Q: What does DFT (r2SCAN) give for Mg migration by the interstitial mechanism in WSi2 (I4/mmm)?
A: The Mg magnetic moment in the lowest-energy configuration is 0.0 μB, the defect relaxation volume in the ground state is 22.4 Å3, the shortest Mg-Si distance in the lowest-energy state is 2.24 Å and the shortest Mg-W distance in the lowest-energy state is 2.49 Å.